Simulation summary

At the SOGGA level, Co₄AlB (I422, no. 97) (parallel magnetic moments) shows a magnetic moment of 0.62 μB/atom. At the DFT-PBEsol level, CaLa₂CoO₆ (R3̄, no. 148) shows a lowest optical phonon at the zone centre (negative if imaginary) of 99.74 cm⁻¹. At the DFT-PBEsol level, Ti₃Sn (Pm3̄m, no. 221) (ε_biax = -0.8% in the (001) plane) (remark: doubtful: the average over energy may be far from the value at the Fermi level itself, and can even change the other way) shows a density of states within about 0.2 eV of the Fermi level of 1.437 states/eV per atom. At the DFT (r2SCAN) level, ZrRuSi (P6̄2m, no. 189) (strained +3.6% in shear between [11̄00] and [0001]) shows a density of states within about 0.2 eV of the Fermi level of 0.428 states/eV per atom, an energy relative to the unstrained cell of 8.181 meV/atom and a shear stress of 4.580 GPa. According to PBEsol+DMFT, Mn₆S₄SeTe (Cm, no. 8) (constrained to the Cd₆S₄SeTe lattice) has a largest lasting moment of a d shell in the paramagnet of 4.854 μB and a largest instantaneous moment of a d shell of 4.869 μB. According to hybrid DFT (HSE06), Ti₂Ni (I4/mcm, no. 140) has a density of states within about 0.2 eV of the Fermi level of 0.712 states/eV per atom, an elastic constant C11 of 152.2 GPa, an elastic constant C12 of 222.5 GPa, an elastic constant C13 of 104.0 GPa, an elastic constant C33 of 190.7 GPa and an elastic constant C44 of 4.88 GPa. According to DFT (r2SCAN), ordered Mg₀.₅Zn₀.₅Te (Pmn2₁, no. 31) (+1% strain applied along the [100] axis) has an energy relative to the unstrained cell of 0.507 meV/atom and a uniaxial stress, positive in tension of 0.530 GPa. At the DFT (r2SCAN) level, Cs₃RhClF₅ (Cm, no. 8) shows a volume of 27.4 Å³/atom. At the LAK level, RuPd₃ (Pm3̄m, no. 221) shows a volume of 15.7 Å³/atom. At the DFT (r2SCAN) level, ordered Mg₀.₁₂₅Cd₀.₈₇₅O (Cm, no. 8) shows a calculated band gap of 0.49 eV. At the DFT (r2SCAN) level, Pd2Cu2Ag3 (Cm) (+1% biaxial strain in the (010) plane) shows a lattice constant a of 8.983 Å, a lattice constant b of 3.768 Å, a lattice constant c of 6.288 Å, a density of 10.46 g/cm³, a mean distance to the nearest neighbour of 2.711 Å and a shortest distance from Cu to its first shell of neighbours of 2.668 Å. At the TASK level, KTlO (C2/m, no. 12) shows an electron effective mass of 0.51 m_e. According to DFT-PBEsol, Y₂SnGeO₇ (Cm, no. 8) has an electron effective mass of 0.45 m_e. According to DFT (r2SCAN), V4AgAuS8 (Cm) (at 1.5 GPa) has a lattice constant a of 6.366 Å, a lattice constant b of 14.97 Å, a lattice constant c of 6.349 Å, a density of 4.850 g/cm³, a mean distance to the nearest neighbour of 2.314 Å and a shortest distance from Ag to its first shell of neighbours of 2.319 Å. At the DFT-PBEsol level, LaRh₂O₆ (P3̄1m, no. 162) (ε_biax = -2.4% in the (101̄0) plane) shows a density of states within about 0.2 eV of the Fermi level of 0.667 states/eV per atom, a spin polarisation near the Fermi level of -6.26 %, a largest spin moment on one atom of 0.634 μB, an energy relative to the unstrained cell of 7.885 meV/atom and a mean in-plane stress, positive in tension of -3.607 GPa. According to SevenNet-0 (machine-learned potential), NiAuIn (Imma, no. 74) (remark: doubtful: it relaxed to a cell whose proportions differ from the given one's by over 8%; without LO-TO splitting) has a highest zone-center phonon of 253 cm-1.